Formula & Space group & Case & Functional & Result \\
\hline
trigonal SrMnTeO6(11-20) & P312, trigonal & film 10.2 angstroms in thickness & BEEF-vdW & largest on-site spin moment 2.697 Bohr magnetons \\
monoclinic CaV2O6 (calcium metavanadate) & C2/c, monoclinic & (001) facet, film 5.6 angstroms in thickness & hybrid DFT (HSE06) & surface formation energy 0.43 J m⁻² \\
SrFeB & P4/nmm & - & HSEsol & net magnetic moment μ 0.43 μ_B/atom \\
monoclinic TiAl5(010) & C2/m, monoclinic & film 17.1 angstroms in thickness & DFT (r2SCAN) & calculated energy band gap 0.00 eV \\
Cs3H2Br & P-3m1 & neutral Cs vacancy (next to 6 H), 24-atom cell, from the pure elements & SevenNet-0 (machine-learned potential) & E_form 1.81 eV \\
tetragonal La4YGa5(110) & P4/mmm, tetragonal & film 7.8 angstroms in thickness & DFT (r2SCAN) & avg. NN distance rNN 3.165 Å; slab thickness d between the centres of the outermost atoms 5.598 Å; minimum atomic pair distance r_min 3.001 Å \\
Sc4As2SbSe & P2/m & - & DFT (r2SCAN) & average volume per atom 21.8 A^3/atom \\
rhombohedral TiNi3Si8 & R-3m, rhombohedral & - & MACE-MPA-0 (machine-learned potential) & formation energy per atom -0.34 eV per atom \\